{"compound": "H interstitial in amorphous In-Ga-Zn-O (In:Ga:Zn = 1:1:4)", "system": "156-atom sample no. 3", "method": "HISS", "remark": "a learned potential made the glass; the activation energy is too high, to judge by measurements", "long-range migration barrier from the lowest-energy site, charge state +1 [eV]": 1.37}
{"compound": "interstitial hydrogen in amorphous indium zinc oxide (In:Zn = 1:1)", "system": "162-atom sample no. 3", "method": "DD-PBE0", "remark": "a learned potential made the glass; the activation energy is too high, to judge by measurements", "long-range migration barrier from the lowest-energy site, charge state +1 [eV]": 1.16}
{"compound": "H interstitial in low-density amorphous InGaZnO4 (5.53 g/cm³)", "system": "168-atom sample no. 5", "method": "HISS", "remark": "a learned potential made the glass; the activation energy is too high, to judge by measurements", "long-range migration barrier from the lowest-energy site, charge state +1 [eV]": 1.75}
{"compound": "O-site vacancy in 5:1 Ga:Zn amorphous oxide (cation atomic ratio)", "system": "174-atom sample no. 6", "method": "DD-PBE0", "remark": "a learned potential made the glass; not checked against measurements", "long-range migration barrier from the lowest-energy site, charge state +2 [eV]": 1.98}
{"compound": "an O vacancy in amorphous In2O3", "system": "180-atom sample no. 7", "method": "r2SCAN meta-GGA", "remark": "a learned potential made the glass; not checked against measurements; corrected for the glass's own relaxation", "long-range migration barrier from the lowest-energy site, charge state +2 [eV]": 1.59}
{"compound": "H interstitial in amorphous In-Ga-Zn-O (In:Ga:Zn = 2:1:3)", "system": "162-atom sample no. 5", "method": "HISS", "remark": "a learned potential made the glass; the activation energy is too high, to judge by measurements; the highest saddle's energy is only estimated", "long-range migration barrier from the lowest-energy site, charge state +1 [eV]": 1.59}
{"compound": "H interstitial in amorphous In-Ga-Zn-O (In:Ga:Zn = 4:2:3)", "system": "168-atom sample no. 6", "method": "r2SCAN meta-GGA", "remark": "a learned potential made the glass; the activation energy is too high, to judge by measurements", "long-range migration barrier from the lowest-energy site, charge state +1 [eV]": 1.20}
{"compound": "H interstitial in amorphous In-Ga-Zn-O (In:Ga:Zn = 3:1:2)", "system": "mean over samples", "method": "HSE06 hybrid DFT", "remark": "a learned potential made the glass; the activation energy is too high, to judge by measurements", "long-range migration barrier from the lowest-energy site, charge state +1 [eV]": 1.29}
{"compound": "O-site vacancy in 2:1 In:Ga amorphous oxide (cation atomic ratio)", "system": "180-atom sample no. 8", "method": "r2SCAN meta-GGA", "remark": "a learned potential made the glass; not checked against measurements; the highest saddle's energy is only estimated", "long-range migration barrier from the lowest-energy site, charge state +2 [eV]": 1.03}
{"compound": "interstitial hydrogen in amorphous gallium zinc oxide (Ga:Zn = 2:1)", "system": "168-atom sample no. 3", "method": "HSE06 (relaxed in HSE06)", "remark": "a learned potential made the glass; the activation energy is too high, to judge by measurements", "long-range migration barrier from the lowest-energy site, charge state +1 [eV]": 1.43}
{"compound": "V_O in amorphous In-Ga-Zn-O (In:Ga:Zn = 5:1:6 at. ratio)", "system": "162-atom sample no. 6", "method": "r2SCAN meta-GGA", "remark": "a learned potential made the glass; not checked against measurements", "long-range migration barrier from the lowest-energy site, charge state +2 [eV]": 0.88}
{"compound": "H interstitial in amorphous In-Ga-Zn-O (In:Ga:Zn = 2:3:1)", "system": "174-atom sample no. 8", "method": "HSE06 (relaxed in HSE06)", "remark": "a learned potential made the glass; the activation energy is too high, to judge by measurements", "long-range migration barrier from the lowest-energy site, charge state +1 [eV]": 1.42}
{"compound": "interstitial H in amorphous In-Ga oxide (In:Ga = 1:5)", "system": "180-atom sample no. 6", "method": "HSE06 (relaxed in HSE06)", "remark": "a learned potential made the glass; the activation energy is too high, to judge by measurements", "long-range migration barrier from the lowest-energy site, charge state +1 [eV]": 1.63}
{"compound": "an O vacancy in amorphous In-Ga-Zn oxide (In:Ga:Zn = 3:2:1)", "system": "174-atom sample no. 3", "method": "HSE06 (relaxed in HSE06)", "remark": "a learned potential made the glass; not checked against measurements; corrected for the glass's own relaxation", "long-range migration barrier from the lowest-energy site, charge state +2 [eV]": 1.18}
{"compound": "H interstitial in amorphous In-Ga-Zn-O (In:Ga:Zn = 2:1:1)", "system": "171-atom sample no. 1", "method": "HSE06 hybrid DFT", "remark": "a learned potential made the glass; the activation energy is too high, to judge by measurements", "long-range migration barrier from the lowest-energy site, charge state +1 [eV]": 1.21}
{"compound": "interstitial H in amorphous In-Ga oxide (In:Ga = 3:1)", "system": "180-atom sample no. 6", "method": "DD-PBE0", "remark": "a learned potential made the glass; the activation energy is too high, to judge by measurements", "long-range migration barrier from the lowest-energy site, charge state +1 [eV]": 1.06}